Simulation summary

r²SCAN predicts that Al4Pd5Zr in P4/mmm, No. 123 has a wavelength (dip in reflectance) of 440 nm and a reflectance (dip in reflectance) of 26 %.